We ran r2SCAN+rVV10 on an O atom (bonded to C, and to Ru of the surface) of intact adsorbed tBuCOOH on bare Ru(0001) (coverage 0.99 per nm²) and found that its O-C bond distance is 1.24 Å, its O–Ru bond length to the surface is 2.13 Å and its height z (z = 0 at the top heavy atom of the adsorbate-free surface) is 2.1 Å.
We ran HSE06 on r2SCAN geometries on an In atom (bonded to 4 O; 3.57 Å from the defect) at an O vacancy (charge 0; the missing O was bonded to 3 In; nearest metals In at 1.8 Å, In at 2.0 Å, In at 2.0 Å, Ga at 3.2 Å and In at 3.6 Å) in amorphous In-Ga-O with In:Ga = 1:1 (remark: such values missed their lab check, which had only other elements; a learned potential made the glass; the sign means little, as η is near 1) and found that its ¹¹⁵In NMR quadrupolar coupling parameter C_Q is 304 MHz.
When rock-salt MgO with 3 Be for Mg in 16 formula units (one quasi-random cell, stress-free, space group P1, pseudocubic axes a ≤ b ≤ c) is calculated with LDA (remark: the same calculation in r2SCAN+rVV10 missed its lab check), the soft-mode frequency (E ∥ a) is 348 cm⁻¹, the wavenumber of the soft transverse optical phonon polarised along b is 383 cm⁻¹, the frequency of the soft mode polarized along c is 448 cm⁻¹, the relative contribution of the soft mode to the lattice dielectric constant along a is 0.06, the soft-mode fraction of the ionic dielectric constant along b is 0.10 and the Δε_soft/ε_ion along c is 0.14.
When Ti adatom on a free-standing 1H-MoSe2 monolayer containing a single top-layer Se vacancy is calculated with RPBE on r2SCAN+rVV10 geometries (remark: not checked against measurements; from below, a trap on the path costs more to leave), the Eb(top→bottom) through the sheet, referenced to the landing site is 3.69 eV and the Ea for penetration of the sheet from below, from the landing site is 0.84 eV.
We ran LDA on r2SCAN+rVV10 geometries on a free-standing (001) film of 6 cation layers cut from tetragonal (P42/nmc) ZrO2 (indexed on a 3.6 × 3.6 × 5.2 Å cell, with 1 H2O taken up on each face per 26 Å² cell) (remark: not checked against measurements) and found that its ΔE_bulk of the parent phase relative to the m-phase (P21/c) is 54.7 meV per cation.
We ran rev-vdW-DF2 on CNH adsorbed on Si-terminated ZrSi2(021) (axes c < a < b) and found that its net Bader charge of the adsorbate is -2.08 e, its adsorbate-induced work function change, one adsorbate per 0.92 nm² is -0.50 eV and its maximum harmonic vibrational wavenumber of the adsorbate is 3318 cm⁻¹.
When the H2O + GeHF(SiH3)2 reaction yielding GeHF(OH)(SiH3) + SiH4 in water (purely implicit solvation in pure water, undissociated molecules at 1 M) is calculated with ωB97M-V/C-PCM//B3LYP-D4 (remark: checked against only a few measurements), the free-energy change ΔG from reactants to products at 25 °C is -34.8 kJ/mol.
When the gas-phase reaction Rh(MeCp)(C2H4)2 → Rh(MeCp)(C2H4) + C2H4 is calculated with ωB97M(2)//PBE0-D3(BJ) (remark: not checked against measurements), the bond dissociation enthalpy (BDE) at 298 K is 177.8 kJ/mol.
When a Si dangling bond (backed by two N and one O) with added NH2 near the interface of Si4O5N2 on Si(001) (1.9 Å from interface 1 on the amorphous Si4O5N2 side) is calculated with HSE (remark: one site in one model; shallow levels aren't counted; a lower structure may be missing), the stable charge state throughout the Si band gap is 0.00 e.
When Ba-substituted perovskite SrTiO3 (4 Ba on Sr sites per 8 formula units) (one quasi-random cell, (001) film at +2% biaxial strain, space group Ama2, pseudocubic axes a ≤ b) is calculated with PBEsol on r2SCAN+rVV10 geometries (remark: not checked against measurements; for one orientation of the dopants), the average Born effective charge of Ti along the a axis is 5.83 e, the bb component of the Born effective charge tensor averaged over Ti sites is 5.83 e, the average Born effective charge of Ti along the c axis is 6.98 e, the average Born effective charge of O along the a axis is -2.84 e, the bb component of the Born effective charge tensor averaged over O sites is -2.84 e and the average Born effective charge of O along the c axis is -3.21 e.
When an isolated pair of neutral K and Tc atoms (lowest electronic state found, spin-unrestricted) is calculated with scalar-relativistic r2SCAN, the twice the total spin projection (2S_z) at 0.25 Å is 2, the twice the total spin projection (2S_z) at 0.3 Å is 4, the twice the total spin projection (2S_z) at 0.35 Å is 4, the twice the total spin projection (2S_z) at 0.4 Å is 2, the twice the total spin projection (2S_z) at 0.45 Å is 0.00 and the twice the total spin projection (2S_z) at 0.5 Å is 0.00.
When the band of the antisymmetric Si-H stretch of SiH3 bonded to O (one mode per cell) at the reacting site before the step O-H* + O-SiH3* → (O)2SiH2* + H2 (earlier: SiH3(NiPr2) binds at O-H and loses NiPr2 as HNiPr2) on amorphous SiO2 surface with 4.1 OH groups per nm² (simulation cell of 1.5 nm²) is calculated with r2SCAN+rVV10 (remark: such values missed their lab check in r2SCAN+rVV10; one small patch, and a learned potential made the glass), the harmonic vibrational frequency is 2260 cm⁻¹, the anharmonicity-corrected wavenumber (Morse model) is 2184 cm⁻¹ and the harmonic wavenumber ν̃ of the deuterated analogue (D instead of H) is 1634 cm⁻¹.